Crystal  Space group  Case  Theory  Remark  Result  measured
Ti3C2 MXene  P63/mmc  at 4 GPa  DFT (PBEsol)  doubtful  mean density of states in a window of roughly ±0.2 eV centred on EF 0.277 states/eV per atom  -
monoclinic TaNbC2  C2/m  constrained to the TaNbN2 lattice  rSCAN  -  mean density of states in a window of roughly ±0.2 eV centred on EF 0.325 states/eV per atom  -
orthorhombic Ge7SnS4Se4  Cmmm  -  MACE-MPA-0 (machine-learned potential)  -  lowest Γ-point phonon frequency excluding acoustic modes (imaginary reported as negative) -121.3 cm^-1  -
cubic Ti2AlS4  Fd-3m  at 9 GPa  GFN1-xTB (tight binding)  -  V/N 15.8 Å³ per atom  -
monoclinic In5AlSb6  Cm  -  DFT (PBE)  -  E_f -0.13 eV atom⁻¹  -
rhombohedral YInN2  R-3m  -  PET-OMAD-S+D3(BJ) (machine-learned potential)  -  elastic stiffness constant C44 83.85 GPa  -
rhombohedral BaCaF2Cl2  R-3m  at 1 GPa  PET-OMAD-S (machine-learned potential)  -  V/N 22.5 Å³ per atom  -
tetragonal RuNiAl2  P4/mmm  +1.2% [001] uniaxial strain  DFT-LDA  -  a 2.938 Å; c 5.691 Å; mass density 7.224 g cm⁻³; average nearest-neighbor distance 2.514 Å; minimum distance from Ni to its nearest neighbors 2.510 Å; longest Ni–neighbour distance in the first coordination sphere 2.938 Å  -
rhombohedral In5Ga2PAs6  R3m  biaxially strained by -0.75% in the (0001) plane  SevenNet-0 (machine-learned potential)  -  V/N 27.2 Å³ per atom  -
ZrTi3O8  C222  +3% biaxial strain in the (010) plane  LDA+U  -  V/N 12.4 Å³ per atom  -
orthorhombic InB2Sb3  Imm2  -  PET-MAD-S 1.6 (machine-learned potential)  -  G_Hill 46.17 GPa; aggregate Young's modulus Y (VRH) 114.6 GPa  -
ilmenite-type manganese metastannate  -  -  HSE06 hybrid DFT  -  calculated electronic band gap 2.14 eV  -
cubic magnesium plumbide  Fm-3m  +1% [110] uniaxial strain  PET-OMat-S (machine-learned potential)  -  strain energy per atom 0.453 meV atom⁻¹; uniaxial tensile stress (negative in compression) 0.525 GPa  -
trigonal SrMg2Bi2  P-3m1  -  MACE-MPA-0 (machine-learned potential)  -  V/N 32.6 Å³ per atom  -
monoclinic Ga4Al3As7  Cm  biaxially strained by -2.4% in the (100) plane  DFT-LDA  -  a 13.39 Å; lattice parameter b 3.894 Å; c 11.65 Å; mass density 4.852 g cm⁻³; average nearest-neighbor distance 2.403 Å; minimum distance from As to its nearest neighbors 2.398 Å  -
tetragonal AgHgO  P4/mmm  -  DFT (PBE)  -  elastic stiffness constant C44 -1.63 GPa  -
orthorhombic MoGeO4  Cmmm  -  SevenNet-0 (machine-learned potential)  doubtful: it relaxed to a cell whose proportions differ from the given one's by over 8%  V/N 10.9 Å³ per atom  -
monoclinic In5AlN6  Cm  +2.25% [100] uniaxial strain  GFN1-xTB (tight binding)  -  strain energy per atom 2.193 meV atom⁻¹; uniaxial tensile stress (negative in compression) 1.917 GPa  -
monoclinic potassium hexachlorotitanate  P21/c  -  HSEsol  -  calculated electronic band gap 3.50 eV  -
monoclinic Al4PAs3  Cm  Cm configuration, 42% heteroatomic pairs  DFT (PBE)  -  a 13.30 Å; lattice parameter b 4.012 Å; c 6.950 Å; mass density 3.306 g cm⁻³; average nearest-neighbor distance 2.434 Å  -
half-Heusler HfPtGe  -  -  DFT (PBE)  -  E_f -0.93 eV atom⁻¹  -
tetragonal lead titanate  P4mm  biaxially strained by +2.4% in the (100) plane  DFT-LDA  -  c 4.126 Å; mass density 8.106 g cm⁻³; average nearest-neighbor distance 1.993 Å; minimum distance from Pb to its nearest neighbors 2.482 Å; longest Pb–neighbour distance in the first coordination sphere 2.782 Å; strain perpendicular to the (100) plane -1.635 %  unstrained PbTiO3 (P4mm): density = 7.78 g/cm³ (ceramic); unstrained PbTiO3 (tetragonal perovskite, P4mm): a = 3.904, c = 4.152 Å (300 K)
L10 NiCu  P4/mmm  +3% biaxial strain in the (100) plane  DFT (PBE)  doubtful  strain perpendicular to the (100) plane -2.069 %  -
cubic Pd2AuIn  Fm-3m  -  PET-MAD-S 1.6 (machine-learned potential)  -  E_f -0.45 eV atom⁻¹  -